First-principles data

rev-vdW-DF2 gives the reaction WO2(CH3)Cl* + H* → WO2Cl* + CH4* on W(110) (remark: this method missed its lab check; the saddle is only one stage's, and another may be higher; DFT didn't follow the whole path) an activation energy relative to the separately adsorbed reactants of 1.33 eV.
r2SCAN+rVV10 gives a short-circuited Mo(110)/Hf0.5Zr0.5O2(001)/Mo(110) capacitor with a polar Pca2_1 film (8 cation planes thick, ordered alloy, bcc Mo strained to fit the film, abrupt single-domain model, polarization counted from cubic fluorite, with 1 O added for each outermost cation at its top interface, polarized toward the top interface, planes counted from the interface that the polarization points away from) (remark: not checked against measurements) a LDOS at E_F (cation plane 1) of 0.085 per eV per cation, a LDOS at E_F (cation plane 2) of 0.0047 per eV per cation, a LDOS at E_F (cation plane 3) of 0.00026 per eV per cation, a LDOS at E_F (cation plane 4) of 2.2e-05 per eV per cation, a LDOS at E_F (cation plane 5) of 1.9e-05 per eV per cation and a LDOS at E_F (cation plane 6) of 0.00025 per eV per cation.
BEEF-vdW on rescaled rev-vdW-DF2 geometries gives As in place of one Cu atom 3.7 Å below the Cu(110) surface (remark: the same calculation in rev-vdW-DF2 missed its lab check on pure metals) an E_form(As_Cu) with respect to AsH3(g) − 3/2 H2(g) and solid Cu of -0.40 eV.
rev-vdW-DF2 with spin-orbit coupling gives a parallel bilayer of InSe in AbbA BccB stacking (at -4% biaxial strain, sites lettered from the bottom, anions in capitals) (remark: not checked against measurements) a calculated band gap of 1.50 eV.
ωB97M-V//ωB97X-D3(BJ) gives the ligand redistribution MoO2Cl2(g) + Zn(C2H5)2(g) → MoO2(C2H5)Cl(g) + Zn(C2H5)Cl(g) (remark: not checked against measurements) an enthalpy change from reactants to products at 298 K of -57.4 kJ/mol, a Gibbs free energy of the products relative to the reactants at 100 °C and 1 bar of -59.6 kJ/mol, a Gibbs free energy of the products relative to the reactants at 200 °C and 1 bar of -60.2 kJ/mol, a Gibbs free energy of the products relative to the reactants at 300 °C and 1 bar of -60.9 kJ/mol and a Gibbs free energy of the products relative to the reactants at 400 °C and 1 bar of -61.5 kJ/mol.
r²SCAN gives an In atom (bonded to 5 O; 3.64 Å from the defect) at an O vacancy holding one H (charge +1; as H on metal; the missing O was bonded to 3 In; nearest metals In at 1.9 Å, In at 2.1 Å, In at 2.1 Å, Zn at 3.2 Å and Zn at 3.4 Å) in amorphous InGaZnO4 of low density (4.75 g/cm³) (remark: not checked against measurements; a learned potential made the glass; without the cell's charged background, about 0.2 eV higher per unit of positive charge; with the core hole its sign may differ) an In 1s binding energy shift in the initial-state approximation, relative to the In mean in the pristine film of 0.24 eV and a defect-induced initial-state shift in the In 1s binding energy of the same atom of 0.32 eV.
HSE predicts that C replacing W in 2H-WS2 (space group #194) (with the pure elements as reservoirs) (remark: a hybrid suits this metal reservoir poorly; not checked against measurements) has a formation energy with the Fermi level at midgap of 8.00 eV, a ground-state defect charge for E_F − E_V = E_g/2 of -1 e, a formation energy at the VBM for charge state 0 of 8.22 eV, a formation energy at the VBM for charge state -1 of 8.79 eV and a formation energy at the VBM for charge state -2 of 10.08 eV.
r2SCAN+rVV10 gives PH2(tBu) adsorbed on α-cristobalite SiO2(101) with 4.9 single silanols per nm² (coverage 0.61 per nm², intact) a deformation energy of the surface of 0.14 eV, an energy cost of distorting the adsorbate from its free geometry to its adsorbed geometry of 0.02 eV, an interaction energy of the deformed adsorbate and surface of -0.76 eV and a nonlocal correlation contribution to the adsorption energy (dispersion) of -0.26 eV.